## gas-phase reaction Hf(nBu)(NMe2)3 → HfH(NMe2)3 + C4H8, C4H8: 1-butene
CCSD(T)//PBE0-D3(BJ) results
remark: not checked against measurements
activation enthalpy at 298 K (one step): 132.9 kJ/mol